Simulation summary

[HISS] Fe on Ga's site with added H near the interface of SiO2 on the polar faces of GaN, 3.2 Å into the GaN from interface 1, the Ga face, (0001), of GaN against SiO2 (remark: one site in one model; its depth differs with its charge; not checked against measurements): passivation reaction energy (negative if exothermic) exchanging atoms with H2 molecules (Fermi level at mid-gap of GaN) = -0.50 eV
[HSE06] monoclinic hafnium(IV) oxide (space group No. 14), N replacing O complexed with Nb replacing Hf (NO–NbHf), charge +1, spin 1/2, on the O site with 3 Hf at a mean 2.08 Å, about C1 symmetry, nucleus: N with 1 Nb at 2.01 Å and 2 Hf at 2.17 to 2.23 Å, part of the defect and with the most spin (remark: this charge is never the stable one): principal ¹⁴N hyperfine value (smallest in size) = -17.0 MHz, principal ¹⁴N hyperfine value (middle in size) = -17.3 MHz, principal ¹⁴N hyperfine value (largest in size) = 91.3 MHz, core-polarization part of the isotropic ¹⁴N hyperfine coupling = -37.1 MHz
[binary-encounter-Bethe (BEB) theory on G0W0 levels//ωB97X-D3(BJ)] gaseous SbH2(vinyl), name: dihydrido(vinyl)antimony (remark: not checked against measurements): total electron-impact ionization cross section at 10 eV = 0.132 Å², total electron-impact ionization cross section at 12 eV = 0.896 Å², total electron-impact ionization cross section at 15 eV = 2.59 Å², total electron-impact ionization cross section at 20 eV = 5.22 Å², total electron-impact ionization cross section at 30 eV = 8.66 Å², total electron-impact ionization cross section at 50 eV = 10.8 Å²
[HSE06 on r2SCAN geometries] non-crystalline In-Ga oxide of metal composition In:Ga = 1:5, In atom (neighbours O at 2.15, 2.15, 2.18, 2.20, 2.26 and 2.41 Å; nearest metal Ga at 2.98 Å; 4.31 Å from the defect) at an O vacancy holding one H (charge 0; as H on metal; the missing O was bonded to 4 Ga; nearest metals Ga at 1.9 Å, Ga at 2.1 Å, Ga at 2.5 Å, Ga at 2.5 Å and Ga at 2.6 Å) (remark: a learned potential made the glass; it may ionize in a larger cell; this form is never the stable one in HSE06): net s spin on the atom (in its PAW sphere) = 0.006 electrons, net p spin on the atom (in its PAW sphere) = 0.002 electrons, net d spin on the atom (in its PAW sphere) = 0.001 electrons